{"formula": "tetragonal GaAgS2", "case": "Cu_Ga, 1 in 8", "xc": "r²SCAN", "total magnetic moment per cell [Bohr magnetons]": 1.925, "largest single-site spin moment (m_max) [Bohr magnetons]": 0.397}
{"formula": "Mg2C", "sg": "Fm-3m", "case": "Mn_Mg, 1 in 32", "xc": "PBEsol+SOC", "total magnetic moment per cell [Bohr magnetons]": 5.001, "largest single-site spin moment (m_max) [Bohr magnetons]": 3.814, "maximum absolute m_orb over all atomic sites [Bohr magnetons]": 0.003}
{"formula": "Na2B2Se7", "sg": "P-1", "case": "neutral B vacancy, 44-atom cell", "xc": "r²SCAN", "total magnetic moment per cell [Bohr magnetons]": 1, "largest single-site spin moment (m_max) [Bohr magnetons]": 0.325}
{"formula": "α-SrSiO3", "sg": "C2/c", "case": "Sb_Si (site 2 of 2), 1 in 6", "xc": "LDA", "total magnetic moment per cell [Bohr magnetons]": 1, "largest single-site spin moment (m_max) [Bohr magnetons]": 0.240}
{"formula": "SnGe3O8", "sg": "P2/m", "case": "Vac_Ge^0 (site 1 of 2), 48-atom cell", "xc": "TASK", "total magnetic moment per cell [Bohr magnetons]": 4, "largest single-site spin moment (m_max) [Bohr magnetons]": 0.539}
{"formula": "Bi2SrO6", "sg": "P-31m", "case": "Ru_Bi, 1 in 6", "xc": "TM", "total magnetic moment per cell [Bohr magnetons]": 3.001, "largest single-site spin moment (m_max) [Bohr magnetons]": 1.790}
{"formula": "GaNaBr4", "sg": "Pnma", "case": "Vac_Na^0, 24-atom cell", "xc": "PBEsol", "remark": "doubtful: the moment doesn't fit the electron count, so bands are partly filled on this k-mesh", "total magnetic moment per cell [Bohr magnetons]": 0.811, "largest single-site spin moment (m_max) [Bohr magnetons]": 0.096}
{"formula": "AlGa6As5Sb2", "sg": "I-4m2", "case": "Vac_As^0 (site 3 of 3), 28-atom cell", "xc": "PBEsol", "remark": "doubtful", "total magnetic moment per cell [Bohr magnetons]": 0.403, "largest single-site spin moment (m_max) [Bohr magnetons]": 0.043}
{"formula": "WNa5NO4", "sg": "Cmc2_1", "case": "Si_N, 1 in 4", "xc": "DSH", "total magnetic moment per cell [Bohr magnetons]": 1}
{"formula": "4H-GeC", "sg": "P63mc", "case": "neutral Ge vacancy (site 1 of 2), 32-atom cell", "xc": "B1WC", "remark": "doubtful", "total magnetic moment per cell [Bohr magnetons]": 0.500, "largest single-site spin moment (m_max) [Bohr magnetons]": 0.341}
{"formula": "cinnabar-type HgSe", "case": "Nb_Hg, 1 in 12", "xc": "r2SCAN+D3(BJ)", "remark": "doubtful: the moment doesn't fit the electron count, so bands are partly filled on this k-mesh", "total magnetic moment per cell [Bohr magnetons]": 0.556, "largest single-site spin moment (m_max) [Bohr magnetons]": 0.491}
{"formula": "RuAgF6", "sg": "R-3", "case": "neutral Ru vacancy, 32-atom cell", "xc": "PBEsol+SOC", "total magnetic moment per cell [Bohr magnetons]": 7.94, "largest single-site spin moment (m_max) [Bohr magnetons]": 1.884, "maximum absolute m_orb over all atomic sites [Bohr magnetons]": 0.037}
{"formula": "Cs2RbOCl", "sg": "Cmcm", "case": "F substituting for O, 1 in 6", "xc": "HSE06+SOC", "remark": "doubtful", "total magnetic moment per cell [Bohr magnetons]": 1}
{"formula": "beta-InSe", "case": "Mo_In, 1 in 16", "xc": "rVV10", "remark": "doubtful: the moment doesn't fit the electron count, so bands are partly filled on this k-mesh", "total magnetic moment per cell [Bohr magnetons]": 2.778, "largest single-site spin moment (m_max) [Bohr magnetons]": 1.715}
{"formula": "Zn2CdO3", "sg": "P2_1", "case": "Vac_Zn^0 (site 1 of 2), 24-atom cell", "xc": "PBEsol", "remark": "doubtful: the moment doesn't fit the electron count, so bands are partly filled on this k-mesh", "total magnetic moment per cell [Bohr magnetons]": 1.841, "largest single-site spin moment (m_max) [Bohr magnetons]": 0.295}
{"formula": "VTaO5", "sg": "Pnma", "case": "Pb_V, 1 in 4", "xc": "BLYP", "total magnetic moment per cell [Bohr magnetons]": 1, "largest single-site spin moment (m_max) [Bohr magnetons]": 0.656}
{"formula": "InCuTe2", "sg": "I-42d", "case": "Zr_Cu, 1 in 8", "xc": "r2SCAN+D3(BJ)-ATM", "remark": "doubtful: the moment doesn't fit the electron count, so bands are partly filled on this k-mesh", "total magnetic moment per cell [Bohr magnetons]": 1.501, "largest single-site spin moment (m_max) [Bohr magnetons]": 0.800}
{"formula": "MnCr2Se4", "sg": "P-1", "case": "neutral Mn vacancy, 28-atom cell", "xc": "optPBE-vdW", "remark": "doubtful: the moment doesn't fit the electron count, so bands are partly filled on this k-mesh", "total magnetic moment per cell [Bohr magnetons]": 3.36, "largest single-site spin moment (m_max) [Bohr magnetons]": 3.823}
{"formula": "AgKCl3", "sg": "C2/c", "case": "Sr_K, 1 in 6", "xc": "PBEsol", "remark": "doubtful", "total magnetic moment per cell [Bohr magnetons]": 0.080, "largest single-site spin moment (m_max) [Bohr magnetons]": 0.072}
{"formula": "CoTiSr4O8", "sg": "Cmmm", "case": "O_i^0, 28-atom cell", "xc": "ωB97X", "remark": "doubtful", "total magnetic moment per cell [Bohr magnetons]": 2}
{"formula": "LaVO4", "sg": "P21/c", "case": "In substituting for V, 12.5% In", "xc": "r²SCAN", "total magnetic moment per cell [Bohr magnetons]": 2, "largest single-site spin moment (m_max) [Bohr magnetons]": 0.792}
{"formula": "NaRb5O2Te", "sg": "P4/mmm", "case": "Vac_Rb^0 (14-fold site), 36-atom cell", "xc": "r²SCAN", "total magnetic moment per cell [Bohr magnetons]": 1, "largest single-site spin moment (m_max) [Bohr magnetons]": 0.196}
{"formula": "InScY2N4", "sg": "C2/m", "case": "Vac_Y^0 (site 2 of 2), 32-atom cell", "xc": "PBEsol", "remark": "doubtful: the cell isn't fully relaxed", "total magnetic moment per cell [Bohr magnetons]": 2.299, "largest single-site spin moment (m_max) [Bohr magnetons]": 0.340}
{"formula": "Fe2Pd9Ni", "sg": "P4/mmm", "case": "neutral Fe vacancy, 48-atom cell", "xc": "r²SCAN", "remark": "doubtful", "total magnetic moment per cell [Bohr magnetons]": 39.84}
{"formula": "CdI2-type NiO2", "case": "Co_Ni, 1 in 9", "xc": "r2SCAN+D3(BJ)", "total magnetic moment per cell [Bohr magnetons]": 1, "largest single-site spin moment (m_max) [Bohr magnetons]": 0.844}
{"formula": "Zn3CdMg4O8", "sg": "P3m1", "case": "Fe_Zn (site 2 of 3), 1 in 12", "xc": "r2SCAN+rVV10", "remark": "doubtful: the moment doesn't fit the electron count, so bands are partly filled on this k-mesh", "total magnetic moment per cell [Bohr magnetons]": 4.251, "largest single-site spin moment (m_max) [Bohr magnetons]": 3.617}
{"formula": "BiNbO4", "sg": "P-1", "case": "Gd substituting for Nb (site 2 of 2), 1 in 4", "xc": "r²SCAN", "total magnetic moment per cell [Bohr magnetons]": 7, "largest single-site spin moment (m_max) [Bohr magnetons]": 6.750}
{"formula": "SnMnAg2S4", "sg": "I-42m", "case": "Co_Ag, 1 in 8", "xc": "r2SCAN+rVV10", "total magnetic moment per cell [Bohr magnetons]": 22.03, "largest single-site spin moment (m_max) [Bohr magnetons]": 4.298}
{"formula": "LaNbO4", "sg": "P21", "case": "neutral La vacancy, 24-atom cell", "xc": "SCAN+rVV10", "total magnetic moment per cell [Bohr magnetons]": 3, "largest single-site spin moment (m_max) [Bohr magnetons]": 0.666}
{"formula": "CrTlO2Cl2", "sg": "Pmm2", "case": "Co_Cr, 1 in 4", "xc": "BEEF-vdW", "total magnetic moment per cell [Bohr magnetons]": 11, "largest single-site spin moment (m_max) [Bohr magnetons]": 2.717}
{"formula": "Zr3GeO8", "sg": "I-42m", "case": "Er_Zr (4-fold site), 1 in 12", "xc": "SCAN+rVV10", "total magnetic moment per cell [Bohr magnetons]": 4, "largest single-site spin moment (m_max) [Bohr magnetons]": 3.245}
{"formula": "tetragonal MoSrO4", "case": "H_O, 12.5% H", "xc": "r²SCAN", "total magnetic moment per cell [Bohr magnetons]": 1}